DFT results

Q: What does r2SCAN give for Cr2Mn (Cmcm) (+1.6% biaxial strain in the (010) plane, other dimensions held) (remark: without LO-TO splitting)?
A: The highest zone-center phonon is 316 cm⁻¹.

Q: What does PBEsol give for trigonal Co2Al2Ge (cobalt aluminum germanide) (P-3m1, #164)?
A: The volume is 13 Å³ per atom.

Task: estimate the r2SCAN result for orthorhombic ZrTiNb2N4 (zirconium titanium niobium nitride) (Pmm2, #25).
Answer: phonon-limited resistivity at 300 K 29 μΩ cm

Q: What does PET-OMat-S (machine-learned potential) give for Ba4In3Ga3Si2 (Imm2)?
A: The volume is 31 Å³ per atom.